{"formula": "Si28.7Y7.4B4.9O25.4N33.6 glass", "xc": "r2SCAN+rVV10", "remark": "a learned potential made the glass", "mass density (ρ) [g/cm^3]": 3.279, "elastic modulus [GPa]": 149.070, "average cation CN": 4.293, "average bond distance [angstrom]": 1.859, "ΔEf [eV/atom]": -1.948}
{"formula": "ZTO glass (Sn:Zn = 57:43)", "xc": "r2SCAN+rVV10", "remark": "a learned potential made the glass; this method failed its lab check; its conductivities tend to be low", "Allen-Feldman thermal conductivity at 600 K [W m-1 K-1]": 0.943}
{"formula": "(Nb0.51Ta0.49)2O5 glass", "xc": "r2SCAN+rVV10", "remark": "a learned potential made the glass", "mass density (ρ) [g/cm^3]": 5.735, "elastic modulus [GPa]": 81.560, "average cation CN": 5.649, "average bond distance [angstrom]": 1.959, "ΔEf [eV/atom]": -2.922}
{"formula": "Se-Te-Ge-As glass (29 at.% Te, 24 at.% Ge and 7 at.% As, balance Se)", "xc": "r2SCAN+rVV10", "remark": "a learned potential made the glass", "harmonic specific heat at 100 K [J/g·K]": 0.197, "harmonic specific heat at 150 K [J/g·K]": 0.231, "harmonic specific heat at 200 K [J/g·K]": 0.247, "harmonic specific heat at 250 K [J/g·K]": 0.256, "harmonic specific heat at 300 K [J/g·K]": 0.261, "harmonic specific heat at 400 K [J/g·K]": 0.266}
{"formula": "amorphous Hf67La33 oxynitride with 36% N", "xc": "r2SCAN+rVV10", "remark": "a learned potential made the glass; this method failed its lab check; its conductivities tend to be low", "Allen-Feldman thermal conductivity at 600 K [W m-1 K-1]": 0.867}
{"formula": "glassy SiCNH (atomic ratio Si:C:N:H = 49:12:15:24, mass density 2.322 g cm⁻³)", "xc": "r2SCAN+rVV10", "remark": "a learned potential made the glass", "harmonic specific heat at 500 K [J/g·K]": 1.06, "harmonic specific heat at 600 K [J/g·K]": 1.13}
{"formula": "Hf18.6Al14.5Si4.1O54.7N8.2 glass", "xc": "r2SCAN+rVV10", "remark": "a learned potential made the glass", "mean Born effective charge (BEC) on aluminum atoms [e]": 2.91, "mean Born effective charge (BEC) on hafnium atoms [e]": 4.69, "mean Born effective charge (BEC) on nitrogen atoms [e]": -2.66, "mean Born effective charge (BEC) on oxygen atoms [e]": -2.23, "mean Born effective charge (BEC) on silicon atoms [e]": 3.50}
{"formula": "hafnium aluminum titanium oxide glass (Hf0.51Al0.34Ti0.15O1.83)", "xc": "r2SCAN+rVV10", "remark": "a learned potential made the glass; this method failed its lab check; its conductivities tend to be low", "Allen-Feldman thermal conductivity at 300 K [W m-1 K-1]": 0.932, "thermal diffusivity at 300 K [mm²/s]": 0.359}